{"compound": "α-Ta(110)/orthorhombic GeS(100) interface", "method": "r2SCAN+rVV10", "remark": "this method failed a lab check: work of separation", "work of separation [J/m²]": 3.23}